Calculated properties

compound	space group	case	theory	density of states within about 0.4 eV of the Fermi energy [states/eV per atom]
HfLaN₃Nb	No. 11	-	HSE03	0.269
Mo₇Ti	No. 10	neutral V(Mo) defect (site 2 of 4), 32-atom cell	HSE06 hybrid DFT	0.563
LaNiIn	P31m	-	r²SCAN+rVV10	0.685
CaO₄Pt₂	No. 131	Pb(Pt) defect, 1 in 8	r2SCAN meta-GGA	0.629